Calculated properties

HSE06 gives the In_Si–Cr_i pair in elemental silicon (charge +1, spin 2, about Cs symmetry, nucleus: Si with 3 Si at 2.34 to 2.37 Å, 1 In at 2.58 Å and 1 Cr at 2.85 Å, 2.85 Å from the atom with the most spin) (remark: the isotropic part lacks core polarization) a ²⁹Si A-tensor principal component of least magnitude of -3.35 MHz, an intermediate-magnitude principal value of the ²⁹Si hyperfine tensor of -3.49 MHz and a silicon-29 hyperfine interaction along the principal axis of strongest coupling of -8.80 MHz. r2SCAN gives an O atom (bonded to 2 In and 1 Ga; 2.38 Å from the defect) at interstitial H (charge -1; as a hydroxyl; nearest metals In at 2.6 Å, In at 2.7 Å, In at 2.7 Å, In at 2.7 Å and In at 2.7 Å) in amorphous oxide with a metal composition of In:Ga:Zn = 4:1:1 (remark: not checked against measurements; a learned potential made the glass; the structure isn't a minimum in HSE06; it may ionize in a larger cell; metals trap two of the electrons, and in HSE06 such forms are almost never as stable as charge +1; without the cell's charged background, about 0.2 eV higher per unit of positive charge; with the core hole its sign may differ) an initial-state O 1s binding energy relative to the average for oxygen in the defect-free film of 0.29 eV and an initial-state contribution to the O 1s binding energy shift, referenced to the same atom with no defect present of -0.06 eV. r2SCAN predicts that a free-standing 0.61 nm diameter [100] nanowire of rhodium monosilicide (Pnma, No. 62) (12 atoms per repeat, as Rh6Si6) (remark: magnetic here, unlike the bulk, perhaps spuriously; functionals differ widely on its moments; another spin state competes) has an electronic density of states at the Fermi energy, N(EF) of 0.618 states/(eV atom). RPBE//rev-vdW-DF2 predicts that the reaction SiCl* + H* → HCl* + Si* on Si-terminated tetragonal WSi2(112) precovered with 14.5 O per nm² (1.24 nm² cell) (remark: the layer has a lower arrangement that the search missed; the barrier may be too high, as the path starts above the reactants' lowest state; the surface itself rearranges; the layer rearranges into a higher form than its reference, and a lower one may exist; may include a further rebuilding of the surface; the clean surface was searched harder than the layer) has a transition-state destabilization relative to the clean surface, both energies referenced to the gas (positive = less stable) of 2.27 eV. r²SCAN on r²SCAN+rVV10 geometries gives an Al atom (bonded to N, and to 3 Ru of the surface) of intact adsorbed AlH3(NMe3) on bare Ru(0001) (coverage 0.99 per nm²) a ground-state q_Bader(Al) of 2.17 e, a Bader charge of Al with the core hole (hole charge included) of 1.44 e and a Bader electron gain ΔN of the adsorbate in response to core ionization (overestimates the transferred charge) of 1.66. rev-vdW-DF2 gives SiH(CH3)3* to SiH(CH3)2* + CH3* conversion on an acac-precovered Mo(110) surface (2.3 acac per nm²) (1.75 nm² cell, acac: acetylacetonate) (remark: this method missed its lab check on clean surfaces' barriers; the layer has a lower arrangement that the search missed; only an estimate, as no saddle converged; the clean surface's cell may differ in width; further bonds break past the saddle) a transition-state destabilization relative to the clean surface, both energies referenced to the gas (positive = less stable) of 0.50 eV. LAK on r²SCAN geometries gives AlAs (F-43m) with 6.25% of the As atoms replaced by S (1.4×10²¹ cm⁻³) (periodic array of neutral dopants, at the undoped r2SCAN lattice, no spin-orbit coupling) (remark: not checked against measurements) a Fermi level position above the conduction band edge of the undoped host in the rigid-band approximation (RBA) at the same electron count of 0.445 eV and a D(EF) for rigid bands of the pure host at matched electron density of 5.6e+21 per eV per cm³. rev-vdW-DF2//r²SCAN+rVV10 predicts that the reaction N-TaCl4* + N2H4 → N-TaCl3(NHNH2)* + HCl (co-reactant's ligand exchange; following N-H* + TaCl5 → N-TaCl4* + HCl; the grafted Ta is bonded to one N of the surface; one surface proton has also moved) on β-Si3N4(0001) functionalized with 6.0 NH2 and 6.0 NH per square nanometer (1.50 nm² cell) (remark: r2SCAN+rVV10 missed its lab check on barriers; a higher saddle may lie on the way; other bonds change too; the path ends above the lowest product, and the step's own rise may be far lower) has an overall ΔE‡ including the desorption step (greatest rise from any state to any that follows it) of 1.98 eV. LAK on r²SCAN geometries gives an O atom (neighbours Ga at 1.80 Å (which has 4 O), Ga at 1.95 Å (5 O), Ga at 2.12 Å (4 O); 2.65 Å from the defect) at an O vacancy holding one H (charge 0; as H on metal; the missing O was bonded to 1 In and 2 Ga; nearest metals Ga at 1.8 Å, Ga at 2.2 Å, In at 2.2 Å, Ga at 2.9 Å and Ga at 3.3 Å) in a-In-Ga-O (cation ratio In:Ga = 1:5) (remark: not checked against measurements; a learned potential made the glass; it may ionize in a larger cell; this form is never the stable one in HSE06) a ¹⁷O Fermi contact term of -34.1 MHz, an oxygen-17 principal hyperfine parameter A of smallest magnitude of -26.7 MHz, an intermediate-magnitude principal value of the ¹⁷O hyperfine tensor of -26.9 MHz and a ¹⁷O hyperfine principal value (largest in magnitude) of -48.8 MHz. r2SCAN predicts that C interstitial near the 4H-SiC(11-20)/nitrided SiO2 interface (0.9 Å into the 4H-SiC from interface 2, bonded to 1 O at charge +2, bonded to 1 N + 3 Si at charge -2) (remark: one site in one model; the same calculation in HSE06 missed its lab check) has an Et − Ev (+1/0), 4H-SiC of 0.70 eV and an Et − Ev (0/-1), 4H-SiC of 2.38 eV. HSE06 predicts that Tc on Al's site in α-Al2O3 (R-3c) (charge +1, spin 3/2, about C3 symmetry, nucleus: Al with 6 O at 1.84 to 1.99 Å, 3.56 Å from the atom with the most spin, mean of 3 alike) has an e²qQ/h of ²⁷Al of 2.73 MHz, a nuclear quadrupole coupling asymmetry η of 0.49, a net unpaired spin inside the atomic Voronoi polyhedron of 0.004 electrons, a net s-electron spin within the atom's projector augmented-wave sphere of 0.001 electrons, a spin-up minus spin-down p occupation in the atom's PAW sphere of 0.002 electrons and a d-projected spin magnetization within the atom's PAW sphere of 0.001 electrons. r2SCAN predicts that O interstitial in amorphous In-Ga-Zn-O (In:Ga:Zn = 1:1:2) (at a site where it rests at charge 0 as a peroxide ion, with O bonded to Zn at 1.97 Å, In at 2.17 Å, and O bonded to Zn at 2.06 Å, Zn at 2.06 Å, Zn at 2.41 Å) (remark: a learned potential made the glass; not checked against measurements, and a related check on crystals missed; a single hole may be bound too weakly; one site in one model) has a charge-state transition level (-/0) under the CBM of 0.38 eV, a charge-state transition level (2-/-) under the CBM of 0.85 eV, an acceptor ionization energy (-/0) of 1.05 eV and a charge-state transition level (2-/-) referenced to the VBM of 0.57 eV. RPBE on rescaled r²SCAN geometries gives a free-standing 5 nm thick (111) film of gold (Fm-3m, No. 225) (21 atomic layers, 300 K, current along [10-1]) (remark: not checked against measurements) a Sharvin conductance per unit width with EF shifted by -0.2 eV of 55.2 G₀/nm, a Sharvin conductance per unit width with EF shifted by -0.1 eV of 55.6 G₀/nm, a Sharvin conductance per unit width with EF shifted by +0.1 eV of 57.0 G₀/nm and a Sharvin conductance per unit width with EF shifted by +0.2 eV of 57.6 G₀/nm. PBEsol ΔSCF on r²SCAN+rVV10 geometries gives a surface O atom (bonded to Si, and to Sb of the adsorbate; 0.3 Å below the adsorbate-free surface's top heavy atom; one of 2 alike) beside the adsorbed product of the step O-H* + O-Sb(OEt)2* → (O)2Sb(OEt)* + EtOH (earlier: Sb(OEt)3 binds at O-H and loses OEt as EtOH) on OH-terminated amorphous SiO2 (4.1 OH nm⁻²) (coverage 0.69 per nm²) (remark: its lab check passed, but had no case like this; one small patch, and a learned potential made the glass; the surface is metastable, as it has a lower form; the product may have lower forms; less sure, as electrons probably drifted into a level that the hole pulls down) a BE(O 1s) relative to E_vac of the surface prior to adsorption (single-line experimental calibration) of 537.19 eV and an O 1s core-level shift with respect to the substrate line of -0.98 eV. HSE06 on r²SCAN+rVV10 geometries gives zinc blende AlN co-doped with 8.33% Li and 8.33% Ta on the cation sites (stress-free, one quasi-random Al40Li4Ta4N48 cell) (remark: not checked against measurements) an energy relative to the wurtzite-type (B4) structure of 17.4 meV per formula unit. r2SCAN gives a free-standing 0.75 nm thick (100) film of OsAl (Pm-3m, No. 221) (5 atomic layers, both faces Al-terminated, 300 K, current along [010]) (remark: not checked against measurements) a Sharvin conductance per unit width with EF shifted by -0.2 eV of 6.90 G₀/nm, a Sharvin conductance per unit width with EF shifted by -0.1 eV of 6.08 G₀/nm, a Sharvin conductance per unit width with EF shifted by +0.1 eV of 5.02 G₀/nm and a Sharvin conductance per unit width with EF shifted by +0.2 eV of 4.41 G₀/nm. r²SCAN+rVV10 gives the reaction La-O + H2 → La-H + H-O of one molecule with one La-O bond in glassy LaAlO3 (at one 2.68 Å bond picked as typical, with the attacked La bonded to 6 O, and the leaving O to 1 Al and 3 La at angles of 92°, 100° and 141° to the bond) (remark: a learned potential made the glass; other bonds change too; the attacked bond doesn't fully break) a zero-point energy correction to the transition-state energy relative to the free gas and the empty glass of 0.18 eV and a change in zero-point energy on reaction (from the free molecule and the empty glass) of 0.22 eV. r²SCAN on HSE06 geometries gives As_In in indium(III) phosphide (charge +1, spin 1/2, about Td symmetry, nucleus: In with 4 P at 2.55 to 2.56 Å, 6.47 Å from the atom with the most spin, mean of 12 alike) (remark: the isotropic part lacks core polarization; in a test radical the isotropic part was over 25% off the all-electron value) an isotropic hyperfine coupling constant a_iso for ¹¹⁵In of -3.02 MHz and an axial component of the ¹¹⁵In hyperfine tensor, (A∥ − a_iso)/2 of -0.19 MHz. rev-vdW-DF2 predicts that the reaction Ru(Me-amd)2(CO)2* → Ru(CH3NC(CH3)NCH2)(Me-amd)(CO)2* + H* on Al-terminated RuAl(100) precovered with 1.9 CH3CH(CH2)CH3 per nm² (1.61 nm² cell, Me-amd: N,N'-dimethylacetamidinate) (remark: this method missed its lab check on clean surfaces' barriers; it binds differently on the clean surface) has a transition-state destabilization relative to the clean surface, both energies referenced to the gas (positive = less stable) of -0.76 eV. LAK on r²SCAN geometries gives a Zn atom (bonded to 4 O at 1.91 to 2.02 Å) in a-Ga-Zn-O (cation ratio Ga:Zn = 1:5) (defect-free, quenched sample 3) (remark: such values missed their lab check; a learned potential made the glass) a ⁶⁷Zn NMR quadrupolar coupling parameter C_Q of 13.5 MHz. DD-PBE0 on HSE06 geometries gives Bi_Hf in monoclinic hafnium dioxide (charge 0, spin 1/2, about C1 symmetry, nucleus: O with 2 Hf at 2.06 to 2.07 Å and 1 Bi at 2.19 Å, 2.19 Å from the atom with the most spin) (remark: this charge is never the stable one) an isotropic hyperfine parameter a for ¹⁷O of -15.6 MHz, a ¹⁷O anisotropic hfi parameter (A∥ − a)/2 of -13.5 MHz and a net unpaired spin inside the atomic Voronoi polyhedron of 0.079 electrons. rev-vdW-DF2 predicts that an ordered monolayer of the amine C18H39N (R-NH2 → RNH2*, R = octadecyl) on bare CoSi2(111), ending in a Si-Co-Si trilayer (5.47 molecules per nm², 2 per cell) (remark: this kind of calculation missed its lab check; such tilts were far too large; not every molecule is bonded to the surface) has an average chain tilt angle with respect to the surface normal of 0.5 °. PBE0-D3(BJ)//ωB97X-D3(BJ) gives the vapor-phase conversion of ReF6 and SiH(CH3)3 into ReHF5 and SiF(CH3)3 by exchange of ligands (remark: not checked against measurements; strong spin-orbit coupling is left out) a ΔH_rxn at 298 K of -63.7 kJ/mol. r²SCAN+rVV10//rev-vdW-DF2 gives I adatoms on Al-terminated D023-ZrAl3(110) (1.47 nm² cell) (remark: not checked against measurements; the surface itself rearranges) an adlayer formation energy per adsorbate at 6.1/nm², with gas-phase I2 as the reference state of -1.74 eV and an adlayer formation energy per adsorbate at 6.8/nm², with gas-phase I2 as the reference state of -1.64 eV. ωB97M-V/C-PCM//B3LYP-D4 predicts that the reaction of HF with Ga(OH)2(H2O)–AsH2 (model compound for GaAs) that cleaves the Ga–As linkage in aqueous solution (2 further explicit waters, etchant at 1 mol/L, a path on which the metal first binds the new group) (remark: this method missed its lab check; the change with temperature is unreliable; the metal has fewer neighbors than in many solids, so may react far more easily than its film; the metal may hold too few waters; ωB97M-V's barriers on metals are below measured ones) has a log10 of the pseudo-first-order Eyring rate constant per bond in s⁻¹ at 80 °C and 1 mol/L etchant of -0.5. HSE06 predicts that the Y_Zr–V_O pair in hafnium zirconate (Pc, No. 7) (polar orthorhombic phase, Hf and Zr in alternate (001) planes, charge +2, spin 1/2, on the O site with 1 Hf and 2 Zr at a mean 2.11 Å, about C1 symmetry, nucleus: Hf with 7 O at 2.07 to 2.24 Å, 2.11 Å from the atom with the most spin) (remark: the isotropic part lacks core polarization) has an isotropic hyperfine coupling constant of ¹⁷⁷Hf of -15.9 MHz and a ¹⁷⁷Hf anisotropic hyperfine parameter b (A∥ = a + 2b) of -0.39 MHz. HSE06 gives the V_Ga-H complex near the interface of coherently strained Al0.25Ga0.75N on GaN(0001) (4.2 Å into the Al0.25Ga0.75N from interface 1, the Ga face, (0001), of GaN against Al0.25Ga0.75N) (remark: one site in one model; a broken-symmetry spin state; not checked against measurements) a binding energy of H relative to a free H atom (positive if bound), charge state +1 before and after binding of 4.79 eV. TASK predicts that Zn replacing Hf near the interface of an amorphous HfO2 layer on amorphous InGaZn4O7 (1.1 Å into the amorphous HfO2 from interface 2, at a site bonded to 6 O) (remark: one site in one model; shallow levels aren't counted) has a thermodynamically stable charge state with EF at the valence band maximum of amorphous InGaZn4O7 of 0.00 e and a stable charge q with the Fermi energy at the amorphous InGaZn4O7 conduction-band edge of -2 e. r²SCAN+rVV10 predicts that Ru(EtCp)2 adsorbed on bare wurtzite ZnO(10-10) (coverage 0.54 per nm², intact) has a substrate deformation energy E_def,sub of 0.62 eV, a distortion energy of the adsorbate, E_dist,ads of 0.34 eV, an interaction energy of adsorbate and substrate frozen in their adsorbed geometries of -2.43 eV and a non-local van der Waals contribution to the adsorption energy of -0.77 eV. r²SCAN on HSE06 geometries gives Cd_Ga in gallium(III) nitride (charge 0, spin 1/2, about Cs symmetry, nucleus: N with 3 Ga at 1.90 to 1.92 Å and 1 Cd at 2.14 Å, 3.56 Å from the atom with the most spin, mean of 2 alike) a quadrupolar coupling constant CQ for nitrogen-14 of -0.87 MHz and a net unpaired spin inside the atomic Voronoi polyhedron of 0.055 electrons. ωB97M-V/SMD//B3LYP-D4 gives the Ge-Ge bond oxidation of Ge(GeH3)3-GeH3 (germanium cluster model) by H2O2 with HCl in aqueous solution (3 further explicit waters, etchant at 1 mol/L, its parts already together, one-step oxidation) (remark: this method missed its lab check; probably too high, as this functional overestimates saddles with a long O-O bond) an electronic energy of the transition state relative to the separated reactants (2 Ge-O bonds form, Ge-Ge breaks and O-O breaks) of 92.1 kJ/mol. binary-encounter-Bethe (BEB) theory on G0W0 levels//ωB97X-D3(BJ) predicts that gaseous SbCl2(NHtBu) (name: (tert-butylamido)dichloroantimony) (remark: not checked against measurements) has a ⟨σ_ion v⟩ for Maxwellian electrons at kT_e = 2 eV of 5.9e-16 m³/s, a ⟨σ_ion v⟩ for Maxwellian electrons at kT_e = 3 eV of 5.1e-15 m³/s, a ⟨σ_ion v⟩ for Maxwellian electrons at kT_e = 5 eV of 3.4e-14 m³/s and a ⟨σ_ion v⟩ for Maxwellian electrons at kT_e = 10 eV of 1.8e-13 m³/s.